DFT results

1. GaInCa$_{2}$N$_{2}$ (P4mm, no. 99), point defect Cd$_\text{Ga}$, substituted fraction x = 1/4: DFT-HSE06 (remark: doubtful) substitutional energy 1.17 eV
2. InTiHf$_{2}$C (P2/m, no. 10), point defect Na$_\text{Hf}$, substituted fraction x = 1/12: mBEEF electronic DOS in a window of about ±0.4 eV centered on the Fermi energy 0.595 states/eV per atom